Relaxed structures from a DFT study of a C vacancy near the interface of SiO2 on 4H-SiC(1-100)

They can include metastable forms and reference structures, such as a clean host or a free molecule. Learned potentials proposed many of the starting structures, and made any amorphous part.

A periodic cell (C159H8O138Si224), relaxed in HSE06:
529
Lattice="12.3112 10.0772 0 -12.3112 10.0772 0 -0.1149 0.7693 25.09" pbc="T T T"
Si -4.683 5.137 0.204
Si 4.523 5.255 0.162
C -4.542 7.042 0.215
C 7.767 7.044 0.189
C -7.702 7.162 0.171
C 4.607 7.168 0.151
H -9.278 10.005 0.187
H 3.054 10.01 0.195
Si -4.685 15.214 0.165
Si 4.534 15.326 0.192
Si 1.479 5.272 0.329
C 1.5 7.163 0.256
Si -1.544 15.196 0.337
Si 1.487 15.35 0.333
C 1.489 17.239 0.263
Si -1.564 5.113 0.377
C -1.562 7.006 0.385
C -1.565 17.089 0.369
Si 6.169 7.737 1.043
C -6.241 14.613 1.014
Si 3.028 2.767 1.127
Si -9.254 7.74 1.147
Si -6.143 7.741 1.066
Si 3.07 7.741 1.145
Si -6.213 12.73 1.12
Si 3.034 12.842 1.137
C -3.146 14.579 1.086
C 6.083 14.622 1.073
Si -0.016 2.627 1.18
C -3.161 4.508 1.155
C -0.008 4.514 1.194
C 3.038 4.66 1.189
Si -3.089 7.727 1.213
Si -0.023 7.737 1.198
Si 9.213 7.721 1.2
C -9.268 9.608 1.211
C -6.143 9.621 1.167
C -3.108 9.619 1.189
C -0.067 9.617 1.21
C 3.055 9.609 1.218
C 6.174 9.617 1.192
C 9.193 9.615 1.218
Si -3.119 12.736 1.209
Si -0.009 12.705 1.17
Si 6.107 12.733 1.173
C -0.005 14.592 1.185
C 3.041 14.734 1.202
Si -0.037 17.815 1.205
C -0.078 19.694 1.221
Si -3.129 2.659 1.264
C 1.533 2.069 2.042
Si -7.715 10.259 2.027
Si 4.602 10.257 2.046
C -4.673 12.112 2.035
C 1.535 12.147 2.042
C -7.757 12.158 2.001
C 4.555 12.155 2.024
C -1.565 2.056 2.095
Si -4.641 10.23 2.083
Si -1.581 10.242 2.103
Si 10.723 10.239 2.124
Si -10.81 10.254 2.058
Si 1.509 10.254 2.055
C -1.565 12.137 2.073
C 7.637 12.104 2.114
Si 7.667 10.185 2.151
Si 6.098 5.16 2.821
C 6.135 7.054 2.814
Si -6.197 5.198 2.89
Si -3.128 5.192 2.933
C -6.161 7.098 2.866
C 3.075 7.124 2.94
Si -3.114 15.23 2.865
C -3.093 17.122 2.932
C 3.048 17.201 2.936
Si -0.023 5.185 2.962
Si 3.053 5.237 2.952
C -3.096 7.089 2.964
C -0.012 7.087 2.959
Si -0.03 15.263 2.956
Si 3.047 15.313 2.962
C -0.042 17.163 2.969
C -4.667 14.579 3.691
Si 1.516 2.697 3.822
C -4.664 4.576 3.816
C -1.58 4.576 3.829
C 1.52 4.587 3.849
C 4.592 4.583 3.799
Si 7.648 7.501 3.831
Si -7.71 7.74 3.79
Si -4.644 7.722 3.818
Si -1.553 7.72 3.844
Si 1.532 7.738 3.834
Si 4.641 7.736 3.792
C -10.814 9.625 3.835
C -7.716 9.629 3.808
C -4.639 9.61 3.847
C 1.511 9.626 3.833
C 4.61 9.624 3.824
Si -4.657 12.729 3.788
Si -7.738 12.772 3.793
Si -1.567 12.766 3.832
Si 1.517 12.774 3.822
Si 4.577 12.77 3.812
C -1.585 14.651 3.812
C 1.511 14.664 3.849
C 4.589 14.663 3.818
Si 1.501 17.815 3.836
Si -1.57 2.686 3.852
C 7.668 9.482 3.934
C -1.568 9.609 3.86
C 10.728 9.603 3.877
Si 7.655 12.764 3.854
Si -1.596 17.793 3.856
Si -0.035 0.176 4.735
C -0.027 2.074 4.72
Si -3.103 10.249 4.732
Si 6.133 10.235 4.741
Si -9.263 10.255 4.701
Si -6.185 10.254 4.705
Si -0.023 10.256 4.724
Si 3.059 10.254 4.708
C -6.194 12.146 4.677
C -3.112 12.146 4.705
C 6.119 12.136 4.708
C 9.198 12.134 4.735
C -9.262 12.15 4.699
C -0.028 12.152 4.709
C 3.048 12.15 4.708
Si 9.199 10.227 4.77
Si -4.664 15.35 5.383
Si -4.65 5.222 5.593
Si -1.565 5.224 5.602
Si 1.525 5.231 5.617
Si 4.623 5.249 5.569
C -7.725 7.123 5.578
C -4.641 7.114 5.595
C -1.547 7.114 5.616
C 1.559 7.125 5.617
C 4.74 7.146 5.591
Si -1.608 15.326 5.586
Si 1.491 15.308 5.619
Si 4.584 15.303 5.589
C -1.694 17.216 5.638
C 1.47 17.202 5.62
Si -6.166 12.805 6.433
C -6.151 14.718 6.421
C -3.152 14.731 6.437
Si -3.096 2.709 6.504
Si -0.025 2.716 6.487
C -3.1 4.599 6.485
C -0.029 4.605 6.497
C 3.077 4.612 6.484
Si -6.181 7.745 6.473
Si -3.096 7.744 6.49
Si -0.006 7.746 6.504
Si 3.129 7.753 6.489
C -9.265 9.635 6.481
C -6.178 9.633 6.476
C -3.096 9.632 6.5
C -0.025 9.635 6.498
C 3.062 9.638 6.489
C 6.139 9.689 6.528
Si -9.256 12.794 6.462
Si -3.124 12.811 6.465
Si -0.045 12.796 6.475
Si 3.037 12.79 6.474
Si 6.123 12.786 6.47
C -0.065 14.69 6.488
C 3.042 14.681 6.495
C 6.118 14.673 6.468
Si -0.094 17.831 6.515
Si 3.039 17.823 6.485
C -0.039 19.715 6.511
Si 6.323 7.829 6.585
Si 9.049 7.837 6.621
C 9.221 9.696 6.557
Si -7.717 10.271 7.345
C -7.706 12.175 7.309
C -4.647 12.169 7.34
C 4.581 12.173 7.336
C -1.548 2.111 7.409
C 1.508 2.089 7.353
Si -10.803 10.269 7.375
Si -4.638 10.271 7.361
Si -1.562 10.279 7.386
Si 1.511 10.269 7.373
Si 4.587 10.282 7.375
Si 7.676 10.316 7.408
Si 10.763 10.294 7.421
C -1.577 12.188 7.378
C 1.488 12.166 7.352
C 7.666 12.193 7.374
C -6.168 7.124 8.241
Si -6.169 15.322 8.213
Si -3.119 15.329 8.245
Si 6.121 15.31 8.234
Si -3.098 5.237 8.263
Si -0.042 5.235 8.28
Si 3.068 5.234 8.273
C -3.096 7.129 8.265
C -0.028 7.127 8.287
C 3.082 7.128 8.272
C 6.161 7.128 8.303
Si -0.062 15.314 8.275
Si 3.047 15.309 8.28
C -3.103 17.214 8.341
C -0.053 17.207 8.295
C 3.055 17.203 8.27
Si 1.495 2.708 9.12
C -4.654 4.614 9.099
C 1.5 4.599 9.14
C 4.624 4.606 9.148
Si -7.692 7.742 9.135
Si -4.635 7.758 9.143
Si 1.524 7.753 9.147
C -7.713 9.627 9.111
C -4.628 9.644 9.133
C 4.598 9.63 9.135
Si -7.709 12.795 9.065
Si -4.646 12.796 9.109
Si 1.481 12.785 9.12
Si 4.59 12.798 9.083
Si 7.665 12.809 9.135
C -4.654 14.682 9.087
C 1.48 14.676 9.141
Si -1.552 2.731 9.192
C -1.578 4.62 9.212
Si 4.627 7.747 9.16
Si -1.575 7.759 9.177
Si 7.679 7.764 9.213
C -10.809 9.641 9.155
C 1.505 9.64 9.153
C -1.552 9.65 9.165
C 7.684 9.653 9.169
C 10.762 9.655 9.195
Si -1.566 12.804 9.171
C -1.597 14.695 9.194
C 4.605 14.685 9.166
Si -1.577 17.842 9.213
Si 1.507 17.831 9.15
C -9.25 12.135 9.898
C 3.047 12.136 9.907
C -6.198 12.156 9.944
Si -9.247 10.238 10
Si 3.059 10.239 10.011
Si -6.18 10.274 9.98
Si -3.093 10.285 10.034
Si 6.128 10.282 10.007
C -3.117 12.167 10.007
C 6.108 12.164 9.96
C 9.201 12.175 10.026
C -0.005 2.111 10.107
Si -0.023 10.281 10.077
Si 9.222 10.292 10.063
C -0.021 12.186 10.095
Si -0.016 20.361 10.093
Si -4.662 5.251 10.842
Si -4.662 15.321 10.837
Si 1.487 5.246 10.908
C -7.646 7.126 10.921
C -4.629 7.148 10.928
C 1.522 7.136 10.924
C 4.668 7.125 10.941
Si 1.477 15.323 10.909
C 1.515 17.214 10.927
Si 4.655 5.231 10.967
Si -1.592 5.271 11.016
C 7.681 7.143 10.977
C -1.599 7.164 10.985
Si -1.599 15.346 11.009
Si 4.646 15.311 10.973
C -1.599 17.24 11.014
Si -9.27 12.786 11.595
Si 3.031 12.789 11.601
C 3.04 4.597 11.726
C -6.17 9.69 11.745
Si -6.24 12.762 11.695
Si 6.066 12.768 11.71
C 3.03 14.676 11.73
C -3.191 4.581 11.782
Si 3.109 7.706 11.774
Si -6.135 7.819 11.819
Si -0.028 7.772 11.8
C -9.234 9.579 11.783
C 3.073 9.58 11.792
C -3.089 9.709 11.823
C 6.138 9.693 11.771
Si -3.102 12.771 11.777
Si 9.213 12.78 11.796
C -6.102 14.633 11.841
C -3.192 14.649 11.771
C 6.206 14.642 11.848
Si -0.027 17.849 11.817
Si 3.11 17.784 11.764
Si -0.007 2.765 11.919
C -0.042 4.66 11.918
Si -3.136 7.834 11.862
Si 6.172 7.818 11.852
C -0.018 9.636 11.875
C 9.224 9.71 11.85
Si -0.016 12.839 11.911
C -0.05 14.735 11.916
Si -3.134 17.909 11.897
C -0.013 19.714 11.889
C 1.621 2.063 12.643
Si -7.715 10.29 12.635
Si 4.588 10.295 12.65
C 1.611 12.14 12.642
C -7.792 12.179 12.573
C -4.706 12.209 12.619
C 4.511 12.184 12.581
C 7.604 12.216 12.633
C -1.569 2.103 12.712
Si -10.734 10.234 12.685
Si 1.568 10.234 12.683
Si -4.661 10.344 12.654
Si 7.649 10.349 12.678
C -1.577 12.174 12.7
Si -1.55 10.303 12.78
Si 10.767 10.308 12.796
O -3.619 4.96 13.134
O -3.616 15.031 13.123
O 3.274 6.931 13.224
O 3.278 17.011 13.215
O -0.072 7.109 13.299
O -0.068 17.185 13.315
Si 2.989 5.34 13.433
O -5.925 7.519 13.447
Si 2.983 15.422 13.433
O 6.376 7.527 13.48
O -3.34 7.582 13.492
Si -5.155 14.531 13.503
Si 7.151 14.54 13.509
O -3.342 17.662 13.527
Si 0.083 5.515 13.606
Si 0.079 15.588 13.608
H -1.632 2.494 13.736
H -1.647 12.566 13.723
O 2.13 2.537 13.922
O 2.115 12.616 13.923
O -4.992 12.921 13.857
O 7.312 12.931 13.869
H -7.673 9.84 14.04
H 4.62 9.849 14.056
Si -8.542 12.865 14.107
Si 3.754 12.869 14.112
O 1.565 5.25 14.176
O -10.568 9.73 14.216
O -4.702 9.74 14.169
O 1.726 9.73 14.214
O 7.608 9.747 14.193
O 1.561 15.329 14.177
O 4.003 4.412 14.305
Si -4.654 8.114 14.319
Si 7.652 8.12 14.345
O 3.994 14.492 14.309
O -1.491 9.84 14.353
O 10.827 9.847 14.368
O -5.686 5.135 14.842
O -0.916 5.098 14.802
O -5.675 15.201 14.841
O -0.918 15.164 14.803
O -8.11 12.171 15.473
O 4.185 12.174 15.477
O 2.791 7.752 15.739
Si 1.762 9.011 15.657
O 2.801 17.829 15.739
Si 1.772 19.089 15.659
O -4.654 7.838 15.912
O 7.652 7.841 15.935
O 0.236 8.538 15.949
Si -1.125 9.424 15.88
Si -1.119 19.499 15.892
O 0.246 18.618 15.953
O -1.278 3.099 16.446
Si -0.963 4.685 16.365
O 5.074 6.418 16.446
Si -0.968 14.763 16.369
Si -6.203 15.248 16.364
Si 6.109 15.245 16.369
O -7.231 6.417 16.464
O -1.289 13.181 16.461
O -2.353 8.689 16.597
O -2.347 18.759 16.604
O -10.015 10.103 16.748
O 2.288 10.105 16.743
Si -8.32 7.535 16.83
Si 3.988 7.535 16.824
O -0.795 10.706 16.784
O 11.517 10.7 16.803
Si -8.104 12.92 16.907
Si 4.2 12.923 16.911
O -6.821 13.873 16.946
O 5.488 13.869 16.946
O 2.961 3.852 17.097
O 0.461 4.929 17.133
O -2.172 5.444 17.099
O -7.677 9.029 17.088
O 4.628 9.032 17.081
O 2.959 13.938 17.105
O 0.455 15.008 17.141
O -2.178 15.533 17.089
O -4.874 5.264 17.232
Si -3.802 8.357 17.229
Si 8.515 8.359 17.242
O -4.883 15.359 17.236
Si -0.61 2.041 17.47
Si -0.61 12.115 17.468
O 0.937 2.427 17.717
Si -8.707 10.154 17.714
Si 3.597 10.155 17.708
O 0.938 12.505 17.71
Si 1.539 3.926 17.837
Si 1.535 14.005 17.842
O -8.114 11.65 17.916
O 4.189 11.651 17.917
Si -3.511 5.53 18.001
O -4.53 9.633 17.968
O 7.787 9.642 17.968
Si -3.513 15.611 17.998
O 3.261 7.116 18.213
O 3.254 17.196 18.216
O -3.637 7.139 18.32
O -3.631 17.218 18.334
O -1.279 2.148 18.927
O -1.268 12.207 18.931
O -3.444 4.37 19.149
O -3.438 14.435 19.129
O -9.103 9.606 19.188
O 3.197 9.606 19.18
O 1.812 4.333 19.373
O 1.809 14.402 19.381
Si -4.304 10.198 19.506
Si 8.014 10.209 19.504
Si -8.973 8.027 19.556
Si 3.336 8.029 19.551
O 9.584 9.794 19.641
O -2.736 9.785 19.651
O -4.433 11.859 19.778
O 7.881 11.867 19.782
O -7.498 7.768 20.15
O 4.811 7.783 20.15
Si -3.765 13.325 20.298
Si 8.546 13.331 20.313
O -0.614 8.175 20.368
O -0.608 18.253 20.363
Si -1.04 2.173 20.527
O 2.081 7.634 20.46
O -5.312 9.31 20.474
O 7.004 9.324 20.469
Si -1.038 12.244 20.533
O 2.085 17.712 20.467
Si -1.647 9.378 20.768
Si -1.639 19.461 20.757
Si 1.202 4.344 20.867
Si 1.206 14.417 20.878
O 0.185 3.099 21.007
O 0.402 5.75 21.049
O 0.186 13.171 21.018
O -2.416 2.803 21.088
Si 0.618 7.356 21.073
Si -6.209 8.06 21.073
Si 6.104 8.076 21.066
O -0.795 10.731 21.064
O 11.524 10.736 21.052
O -2.417 12.879 21.08
O 0.408 15.825 21.056
Si 0.62 17.432 21.075
O 6.931 6.687 21.234
O -5.381 6.673 21.254
O -4.541 14.264 21.409
O 7.769 14.255 21.435
O 2.42 4.136 21.948
O -2.629 8.957 21.971
O 9.687 8.969 21.958
O 2.429 14.213 21.957
Si -4.517 15.724 22.144
Si -4.52 5.637 22.173
O -3.075 16.495 22.344
O -3.078 6.408 22.362
O -6.835 8.321 22.534
O 5.488 8.351 22.528
O 0.636 7.886 22.586
O 0.63 17.963 22.588
Si -2.934 7.866 23.088
O -9.381 8.952 23.15
O 2.939 8.965 23.132
Si -2.931 17.953 23.071
Si 2.724 4.493 23.496
Si 2.744 14.569 23.506
Si -7.841 8.902 23.631
Si 4.475 8.919 23.624
O 4.071 5.406 23.746
O -4.998 5.451 23.726
Si 1.414 8.777 23.663
O -11.554 10.282 23.716
O 0.774 10.286 23.707
O -5.005 15.532 23.69
Si 1.401 18.852 23.671
O -7.343 10.461 23.751
O 4.971 10.478 23.777
O 4.096 15.471 23.773
O 1.442 5.4 23.921
O -4.305 8.209 23.933
O 8.007 8.215 23.911
O -4.659 10.937 23.876
O -1.807 10.908 23.911
O 7.648 10.944 23.897
O 10.485 10.92 23.935
O 1.465 15.485 23.924
H -1.573 15.565 24.014
H -1.632 5.465 24.057
O -1.66 8.08 24.07
O -1.661 18.174 24.057
Si -0.336 1.015 24.596
O 2.85 3.25 24.572
Si -0.323 11.092 24.584
Si -6.136 11.157 24.562
Si -3.234 11.243 24.611
Si 6.179 11.168 24.594
Si 9.063 11.255 24.645
O 2.86 13.324 24.581
O -6.358 12.763 24.736
O -0.101 2.631 24.793
O -0.09 12.708 24.783
O 5.972 12.774 24.784
O -3.216 12.863 24.804
O 9.07 12.873 24.853
